compound  symmetry  system  functional  result
tetragonal GePbSe₂  P4/mmm, no. 123  -  PBE  density 6.826 g/cm³; mean distance to the nearest neighbour 2.985 Å; lattice constant a 4.223 Å; lattice constant c 5.970 Å; mean distance from the Ge site to its 6 nearest neighbours 2.986 Å
orthorhombic Co₄Fe₃Pd₄Pt  Pmm2, no. 25  -2.25% biaxial strain in the (010) plane, other dimensions held  PBEsol  mean distance to the nearest neighbour 2.529 Å; shortest distance from Pd to its first shell of neighbours 2.489 Å; longest distance from Pd to its first shell of neighbours 2.610 Å
orthorhombic CSi  Amm2, no. 38  +3% biaxial strain in the (001) plane  PBEsol  longest distance from C to its first shell of neighbours 1.914 Å; strain normal to the (001) plane -1.924 %
rhombohedral NiRuSi₄  R3̄m, no. 166  -  vdW-DF-cx  volume 14 Å³ per atom